According to r2SCAN+rVV10, the reaction Ta(NMe2)5 → Ta(NMe2)4* + NMe2* (Ta(NMe2)5 = pentakis(dimethylamido)tantalum) at a full inhibitor layer of bis(dimethylamino)dimethylsilane (bound by SiMe2(NMe2)2 → SiC6H17N2* + ½ H2; 1.9 per nm²) on bare (0001) face of ruthenium (1.57 nm² cell) (remark: an unconfirmed saddle; the inhibitors move aside, over an unknown barrier) has a q_Bader of the reacting Ru atom at the transition state of -0.04 e, a q_Bader of the reacting Ta atom at the transition state of 2.49 e and a q_Bader of the reacting N atom at the transition state of -1.09 e.